O-MoOF<sub>3</sub>*-bearing amorphous SiO<sub>2</sub> surface with 4.1 OH per nm², made by O-H* + MoOF<sub>4</sub> → O-MoOF<sub>3</sub>* + HF, reaction MoOF3* + H2 → MoHOF2* + HF, 1.45 nm² cell | r²SCAN+rVV10 (remark: one patch of a glass that a learned potential made; the slab has a lower form) | length of the new Mo-H bond in the product 1.70 Å